Crystal, Symmetry, System, Theory, Remark, Result, experiment
GaAl₂PAs₂, Imm2, "neutral Ga monovacancy, 30-atom simulation cell, with respect to the elemental phases", PBE+D3(BJ), doubtful: it includes the strain energy of another functional's geometry, defect formation energy 4.39 eV, -
KSnAs, P6₃mc, "neutral K monovacancy, 24-atom simulation cell, with respect to the elemental phases", r2SCAN meta-GGA, -, defect formation energy 1.87 eV, -
CoCuAl(110) slab, F4̄3m, 5.9 Å thick film, DFT (PBEsol), doubtful, density of states within about 0.2 eV of the Fermi energy 0.971 states/eV per atom; spin polarization near E_F -42.11 %; largest atomic spin magnetic moment 1.488 Bohr magnetons, -
ordered Ta₀.₅Nb₀.₅C, R3̄m, -, DFT (PBE), -, cell volume per atom 11.2 Å³ per atom, -
MgSc₂Se₄, I4₁/amd, "Cl at the Se position, 1 in every 16 substituted", revPBE, doubtful, net spin magnetization integrated over the cell 0.004 Bohr magnetons; largest atomic spin magnetic moment 0.001 Bohr magnetons, -
In₅AlN₆, P3m1, "S at the N position (site 6 of 6), 1 in every 18 substituted", DFT (PBE), doubtful: it includes the strain energy of another functional's geometry, substitution energy E_sub -0.31 eV, -
Ga₃As₂Sb(010) slab, Cc, 10.7 Å thick film, HSE06@PBE, -, ionization energy 5.03 eV, -
ordered Mg₀.₄Zn₀.₆O, R3m, "neutral O monovacancy (site 4 of 5), 30-atom host supercell", HSE06 hybrid DFT, -, calculated largest gap near E_F 2.035 eV; calculated highest occupied to lowest unoccupied eigenvalue gap 2.035 eV, "Mg0.4Zn0.6O (alloy, wurtzite, P63mc): optical gap = 4.35 eV (film, 298 K, approximate, excitonic absorption edge, barrier layers, optical transmittance)"